According to PBEsol, a (001) slab of ZnWO₄ (zinc tungsten oxide) [P2₁/c] (10.3 Å thick film) has a surface energy of 0.72 J/m2.
At the LDA level, the (100) surface of Ni7GaAs2 [I4/mmm] (7.2 Å film) (remark: doubtful: it includes the strain energy of another functional's geometry) shows a surface energy of 1.80 J/m2.
According to HSE06, K₂IrCl₂Br₄(001) surface [C2/m] (5.8 Å thick film) (remark: doubtful: it includes the strain energy of another functional's geometry) has a surface energy of 0.05 J/m2.
At the HISS level, a (111) slab of Ni₆In₂C (nickel indium carbide) [Fm3̄m] (13.0 Å thick film) (remark: doubtful: it includes the strain energy of another functional's geometry) shows a surface energy of 1.62 J/m2.
At the MACE-MPA-0 (machine-learned potential) level, intermetallic Ag₃Zn₃In(0001) surface [P6₃/m] (7.0 Å thick film) shows a surface energy of 0.59 J/m2.
According to PBEsol, Sc₄Te₄Se(110) surface [C2/m] (3.8 Å thick film) has a surface energy of 0.67 J/m2.
According to r²SCAN, intermetallic Rh₂Pt(100) surface [I4/mmm] (4.1 Å thick film) has a surface energy of 2.43 J/m2.
According to PET-OMat-S (machine-learned potential), SrLaTeSe(112̄0) surface [R3m] (6.6 Å thick film) has a surface energy of 0.66 J/m2.
At the r²SCAN level, a (010) slab of HfZr₂TiO₈ (hafnium zirconium titanium oxide) [Imm2] (10.1 Å thick film) (remark: doubtful: a label or description may not fit the structure that was computed) shows a surface energy of 1.17 J/m2.
According to MACE-MPA-0 (machine-learned potential), intermetallic Nb₂IrCo₃(101̄0) surface [P6₃/mmc] (12.3 Å thick film) has a surface energy of 2.29 J/m2.
According to r²SCAN, B19 MoRh(100) surface [Pmma] (6.6 Å thick film) has a surface energy of 2.62 J/m2.
At the PET-MAD-S 1.6 (machine-learned potential) level, Cd₄ZnSSe₄(112̄0) surface [R3m] (6.3 Å thick film) shows a surface energy of 0.41 J/m2.
At the r2SCAN+rVV10 level, a (100) slab of Sc₂Ge (scandium germanide) [P4/nmm] (10.1 Å thick film) shows a surface energy of 1.53 J/m2.
At the PET-OMAD-S (machine-learned potential) level, intermetallic VMo₄Ir₅(110) surface [P4/mmm] (3.9 Å thick film) shows a surface energy of 3.05 J/m2.
At the LDA level, intermetallic BaIr₂(001) surface [P4₃32] (5.0 Å thick film) (remark: doubtful: it includes the strain energy of another functional's geometry) shows a surface energy of 1.90 J/m2.
According to HISS, intermetallic Mg₂PdSn₂(001) surface [I4₁/amd] (19.6 Å thick film) (remark: doubtful: it includes the strain energy of another functional's geometry) has a surface energy of 0.85 J/m2.
At the rev-vdW-DF2 level, IrPTe(001) surface [Pbca] (6.1 Å thick film) (remark: doubtful: it includes the strain energy of another functional's geometry) shows a surface energy of 0.87 J/m2.
According to HSE06, a (100) slab of CdSnZn₂Te₄ (cadmium tin zinc telluride) [C2/m] (6.8 Å thick film) (remark: doubtful: it includes the strain energy of another functional's geometry) has a surface energy of 0.24 J/m2.
At the PBEsol level, a (010) slab of Sr₂CaIn₂As₄ (strontium calcium indium arsenide) [C2/m] (8.5 Å thick film) shows a surface energy of 0.75 J/m2.
According to PBEsol, the (110) surface of Ca5Mg [P4/mmm] (5.6 Å film) has a surface energy of 0.53 J/m2.
At the r²SCAN level, intermetallic MgZrPd₂(110) surface [P4/mmm] (4.5 Å thick film) shows a surface energy of 1.24 J/m2.
At the MACE-MPA-0 (machine-learned potential) level, the (110) surface of CdHgTe2 [I-42d] (9.2 Å film) shows a surface energy of 0.12 J/m2.
According to PET-OMat-S+D3(BJ) (machine-learned potential), CaCu₂GeS₄(100) surface [I4̄2m] (8.7 Å thick film) has a surface energy of 0.83 J/m2.
According to r²SCAN, Mo₂CSi(112̄0) surface [P6̄m2] (5.9 Å thick film) has a surface energy of 2.43 J/m2.
At the PBEsol+U level, a (112̄0) slab of Li₃CuCl₄ (lithium copper chloride) [R3m] (3.8 Å thick film) (remark: doubtful: it includes the strain energy of another functional's geometry) shows a surface energy of 0.20 J/m2.
According to PBEsol, intermetallic CaMgIn(101̄0) surface [P6̄2m] (6.9 Å thick film) has a surface energy of 0.90 J/m2.
According to HSE06, intermetallic Sc₅ZrIn₄(101) surface [P4/mmm] (9.7 Å thick film) (remark: doubtful: it includes the strain energy of another functional's geometry) has a surface energy of 1.36 J/m2.
At the r²SCAN level, the (010) surface of Ta5Sn [Cmmm] (6.8 Å film) shows a surface energy of 3.23 J/m2.
At the r2SCAN+SOC level, a (001) slab of YNbSi (yttrium niobium silicide) [P4/nmm] (15.4 Å thick film) shows a surface energy of 0.88 J/m2.
At the SevenNet-l3i5 (machine-learned potential) level, ZnSiO₃(100) surface [Pnma] (9.8 Å thick film) shows a surface energy of 0.76 J/m2.
At the PET-MAD-S 1.6 (machine-learned potential) level, BeZnGe₂As₄(100) surface [I4̄2m] (11.1 Å thick film) shows a surface energy of 1.04 J/m2.
According to r2SCAN+D3(BJ)-ATM, the (010) surface of NbW2Mo3 [Cmmm] (9.5 Å film) has a surface energy of 4.49 J/m2.